MgBe₂Se₃ (space group Cc) by DFT (PBEsol) => hole effective mass m_h* harmonically averaged over directions 0.454 mₑ, VRH shear modulus G 32.56 GPa, VRH Young's modulus 83.96 GPa, ν (Hill average) 0.289, polycrystalline longitudinal elastic wave velocity v_l 5.283 km/s
AgCuHgSiSe4 (space group I-4) by r2SCAN+D3(BJ)-ATM (remark: doubtful: the gap is so narrow that the bands may be inverted) => hole effective mass m_h* harmonically averaged over directions 0.137 mₑ
Y3GaAlSb5 (space group R3m) by AM05 (remark: doubtful: the gap is so narrow that the bands may be inverted) => hole effective mass m_h* harmonically averaged over directions 0.125 mₑ
NaLiTiF₆ (space group P312) by r2SCAN meta-GGA (remark: doubtful: two programs disagree under PBEsol) => hole effective mass m_h* harmonically averaged over directions 2.585 mₑ
Cs₂HgPbSe₄ (space group I4̄) by SOGGA11 => hole effective mass m_h* harmonically averaged over directions 1.298 mₑ, VRH shear modulus G 5.50 GPa, VRH Young's modulus 14.53 GPa, elastic stiffness constant C11 21.73 GPa, elastic stiffness constant C12 11.99 GPa
Rb₂NaTeH (space group P4/mmm) by DFT-LDA => hole effective mass m_h* harmonically averaged over directions 0.552 mₑ
Sc₃Y₂N₅ (space group I4/mmm) by MGGAC => hole effective mass m_h* harmonically averaged over directions 0.361 mₑ
AgGaGeO4 (space group I-4) by r2SCAN meta-GGA (remark: doubtful) => hole effective mass m_h* harmonically averaged over directions 3.270 mₑ
Pb₂CdS₂Se (space group P3̄m1) by OFR2 => hole effective mass m_h* harmonically averaged over directions 0.521 mₑ
CsLiSe (space group P6̄m2) by TASK (remark: doubtful) => hole effective mass m_h* harmonically averaged over directions 1.363 mₑ
Zn₆HfO₈ (space group Fm3̄m) by DFT (PBEsol) => hole effective mass m_h* harmonically averaged over directions 0.849 mₑ, VRH shear modulus G 55.72 GPa, VRH Young's modulus 148.8 GPa, elastic stiffness constant C11 201.9 GPa, elastic stiffness constant C12 125.0 GPa
CdInAlSe3Te (space group P1) by r2SCAN+D3(BJ)-ATM => hole effective mass m_h* harmonically averaged over directions 0.352 mₑ
ScAl₄As₅ (space group I4̄) by revTPSS (remark: doubtful) => hole effective mass m_h* harmonically averaged over directions 0.541 mₑ
Mg₃BeSe₄ (space group P4̄3m) by r2SCAN meta-GGA => hole effective mass m_h* harmonically averaged over directions 0.572 mₑ, ω_max(Γ) of the simulation cell 431.6 cm-1, mixing energy relative to MgSe and BeSe in the F4̄3m structure 46.38 meV/atom
TaNiGa (space group F-43m) by DFT-LDA (remark: doubtful: the gap is so narrow that the bands may be inverted) => hole effective mass m_h* harmonically averaged over directions 0.173 mₑ
LaPdAs (space group F4̄3m) by SCAN+rVV10 => hole effective mass m_h* harmonically averaged over directions 0.161 mₑ
YInSe₂ (space group Amm2) by MVS => hole effective mass m_h* harmonically averaged over directions 0.091 mₑ
Rb2NaZrOF5 (space group I4mm) by AM05 (remark: doubtful) => hole effective mass m_h* harmonically averaged over directions 4.149 mₑ
Cd2Cl3Br (space group Pmm2) by GLLB-SC => hole effective mass m_h* harmonically averaged over directions 0.945 mₑ
Sr2ThS4 (space group Cmmm) by DFT (PBEsol) (remark: doubtful) => hole effective mass m_h* harmonically averaged over directions 1.464 mₑ
Tl2AsF5 (space group I4mm) by DFT (PBEsol) => hole effective mass m_h* harmonically averaged over directions 3.756 mₑ
RbAg₂H₃ (space group Immm) by DFT (PBEsol) => hole effective mass m_h* harmonically averaged over directions 0.324 mₑ
Bi₃SbS₄F₄ (space group Pm) by HSE06+D3(BJ) => hole effective mass m_h* harmonically averaged over directions 1.226 mₑ, ω_max(Γ) of the simulation cell 356.9 cm-1
VZnBr₄ (space group C2/m) by r2SCAN+D3(BJ) (remark: not the ground state) => hole effective mass m_h* harmonically averaged over directions 2.199 mₑ, maximum spin magnetic moment on a single atom 2.675 μ_B
Ca₂PbTe₃ (space group P3̄m1) by r2SCAN meta-GGA => hole effective mass m_h* harmonically averaged over directions 0.340 mₑ
MgLu2HfO6 (space group R3) by HSE06 hybrid DFT (remark: doubtful) => hole effective mass m_h* harmonically averaged over directions 1.246 mₑ
CdZn₃Se₂STe (space group Cm) by r2SCAN meta-GGA => hole effective mass m_h* harmonically averaged over directions 0.296 mₑ
Lu₂BiSbO₆ (space group R3) by r2SCAN meta-GGA (remark: doubtful) => hole effective mass m_h* harmonically averaged over directions 3.973 mₑ
Na₂AgBi (space group Cmcm) by rev-vdW-DF2 => hole effective mass m_h* harmonically averaged over directions 0.310 mₑ
Be₂Zn₃S₂Se₃ (space group R3m) by r2SCAN meta-GGA => hole effective mass m_h* harmonically averaged over directions 0.393 mₑ
MgLi₂SiTe₄ (space group I4̄2m) by DFT (PBEsol) (remark: doubtful) => hole effective mass m_h* harmonically averaged over directions 0.996 mₑ
KNaLiVS4 (space group I-4) by DFT (PBEsol) => hole effective mass m_h* harmonically averaged over directions 1.121 mₑ, VRH shear modulus G 8.87 GPa, VRH Young's modulus 23.85 GPa, elastic stiffness constant C11 52.98 GPa, elastic stiffness constant C12 20.64 GPa